First-principles data

Ni₈PdAu₃ (P6̄m2) | PBEsol+DMFT | largest local d moment surviving at long times in the paramagnet 0.593 Bohr magnetons | largest instantaneous d-electron local moment 1.051 Bohr magnetons | quasiparticle mass enhancement 3.187
VPt₃Se₆Te₂ (P3m1), [112̄0] axis strained uniaxially by +2% | PBEsol+DMFT | largest local d moment surviving at long times in the paramagnet 2.075 Bohr magnetons | largest instantaneous d-electron local moment 2.493 Bohr magnetons
AlB2-type CrB₂, (0001)-plane biaxial strain: +1% | PBEsol+DMFT | largest local d moment surviving at long times in the paramagnet 0.755 Bohr magnetons | largest instantaneous d-electron local moment 2.010 Bohr magnetons | quasiparticle mass enhancement 1.794
Ba₃NiNb₂O₉ (P3̄m1), -2.25% uniaxial deformation along [112̄0], cell otherwise fixed | PBEsol+DMFT | largest local d moment surviving at long times in the paramagnet 1.858 Bohr magnetons | largest instantaneous d-electron local moment 1.903 Bohr magnetons